First-principles data

## Si$_2$CO$_2$ (space group No. 160)
r²SCAN+rVV10 results
calculated band gap: 2.79 eV

## KFeSiO$_4$ (space group No. 14)
r²SCAN+U results
average volume per atom: 15.1 Å³/atom

## LiPd$_2$Al (space group No. 139)
r²SCAN results
ρ: 7.65 g/cm^3
energy relative to competing phases: -42 meV/atom
cohesive energy per atom: 4.15 eV per atom
Fermi-level density of states: 0.27 per eV per atom

## Li$_2$VO$_2$F (space group No. 63)
r²SCAN+U results
max. atomic moment: 1.50 μ_B
J$_s$: 0.00 T
min(E$_{non}$-FM) − E$_{FM}$: -74 meV per magnetic atom

## CuNiCoFeO$_4$ (space group No. 11)
r²SCAN+U results
ρ: 6.01 g/cm^3
energy relative to competing phases: 27 meV/atom

## TbFe4Ge2 (space group P42/mnm)
r²SCAN results
remark: 4f levels left out
calculated band gap: 0.00 eV

## Mn$_2$IrAl (space group No. 123)
r²SCAN results
magnetic moment per atom: 0.05 μ_B/atom

## Ag$_2$BeSiO$_4$ (space group No. 82)
r²SCAN results
average volume per atom: 11.1 Å³/atom